Simulation summary

Crystal	Space group	System	Method	Remark	Result
niobium diboride (NbB<sub>2</sub>)	P6/mmm	substitutional ruthenium impurity at the niobium site	r2SCAN meta-GGA	not checked against measurements; the ideal crystal is unstable in this method	solution energy (against bulk Ru and bulk Nb) 2.41 eV
amorphous InGaZnO4 of low density (4.75 g/cm³)	-	O atom (bonded to 2 In and 1 Ga; 3.62 Å from the defect) at interstitial H (charge -1; as a hydroxyl; nearest metals Zn at 2.4 Å, In at 2.7 Å, In at 2.8 Å, Zn at 2.9 Å and In at 2.9 Å)	HSE06 on r2SCAN geometries	such values missed their lab check; a learned potential made the glass; metals trap two of the electrons, and in HSE06 such forms are almost never as stable as charge +1; includes a lasting rearrangement of the glass	quadrupole coupling C_Q of ¹⁷O 5.04 MHz
wurtzite aluminum nitride	-	substitutional phosphorus impurity at the aluminum site, charge -2, atom: N with 1 P at 1.85 Å and 3 Al at 1.85 to 1.90 Å, 1.8 Å from the defect	r2SCAN meta-GGA	-	Bader charge of N (ground state) -2.24 e; change in the Bader charge of N (from the perfect crystal) 0.16 e
gaseous GeH(OH)3⁻	-	doublet, anion of: trihydroxygermane	ωB97X-D3(BJ)	the ion is at best metastable	Hirshfeld charge on the Ge atom 0.14 e; Hirshfeld charge on the lone H on the central Ge -0.14 e; least positive Hirshfeld charge on one hydroxo ligand -0.37 e; most positive Hirshfeld charge on one hydroxo ligand -0.31 e; Hirshfeld spin population on the Ge atom 0.57; Hirshfeld spin population on the lone H on the central Ge 0.19
gaseous Nb(SH)4	-	name: tetrakis(sulfanyl)niobium	B2GP-PLYP-D3(BJ)//ωB97X-D3(BJ)	not checked against measurements; a ground state's spin is unsure	adiabatic electron affinity 1.69 eV; anion vertical detachment energy 2.17 eV
gaseous TeBr(NH2)⁻	-	doublet, anion of: amidobromotellurium	ωB97X-D3(BJ)	-	Te-Br distance 3.086 Å; Te-N distance 2.039 Å; Br-Te-N angle 81 degrees
amorphous oxide with a metal composition of In:Ga:Zn = 1:1:2	-	O atom (neighbours Ga at 1.83 Å (which has 4 O), Ga at 1.96 Å (5 O), Zn at 2.00 Å (4 O)), non-defective cell, melt-quench realization 1, spectrum broadened by 1 eV, photon energies calibrated using the experimental ZnO peak	LAK with a full core hole on r2SCAN geometries	not checked against measurements; a learned potential made the glass	peak cross-section of the O K-edge absorption (1st of 3 peaks) 1.17 Mb; peak cross-section of the O K-edge absorption (2nd of 3 peaks) 0.66 Mb; peak cross-section of the O K-edge absorption (3rd of 3 peaks) 0.53 Mb
isolated system of one neutral lithium atom and one neutral krypton atom	-	collision: head-on, energy: CM frame, electronic state: lowest found	scalar-relativistic PBE0	not checked against measurements	distance of closest approach (at 1000 eV) 0.2914 Å; distance of closest approach (at 3000 eV) 0.1701 Å
Ru_2 cluster on monolayer MoSe<sub>2</sub>	-	most stable configuration found, no reaction with the surface	HSE06+D3(BJ)//r2SCAN+rVV10	the same calculation in r2SCAN+rVV10 missed its lab check; rests on an intact structure that is metastable against reacting with the surface; the flat form isn't level	binding energy per atom against isolated adatoms (positive if bound) 0.17 eV; energy to detach one atom as an isolated adatom 0.33 eV; binding energy per atom against free atoms (positive if bound) 2.55 eV
a (100) superlattice of rutile TiO2 and ZrO2	-	5 and 1 cation planes in turn, stress-free, space group P2, the ideal rutile cell's axes	GGA-PBEsol	not checked against measurements; the rutile cell can't hold a distortion that may lower it; functionals disagree on how polar it is; the cell is polar, so this may be a frozen ferroelectric's response; undoped rutile TiO2 comes out much too soft	ionic polarization from formal charges 19.8 μC/cm²
CH<sub>3</sub>CO* → CH<sub>3</sub>* + CO* on Ru(10-15)	-	-	r2SCAN+rVV10//rev-vdW-DF2	not checked against measurements	reaction energy (each species adsorbed separately) -0.82 eV
interstitial hydrogen near the interface between amorphous Al<sub>2</sub>O<sub>3</sub> and the underlying amorphous InGa<sub>3</sub>Zn<sub>2</sub>O<sub>8</sub>	-	z = 0.1 Å into a-InGa<sub>3</sub>Zn<sub>2</sub>O<sub>8</sub> (z = 0 at interface 2), nearest bonded atoms 1 O at q = +1, 1 Ga and 1 In at q = -1, ε<sub>F</sub> = ε<sub>VBM</sub> of a-InGa<sub>3</sub>Zn<sub>2</sub>O<sub>8</sub>, μ set by molecular H<sub>2</sub>	HSE06 hybrid DFT	one site in one model; includes a wider rearrangement of the stack; not checked against measurements	formation energy (charge +1) -3.54 eV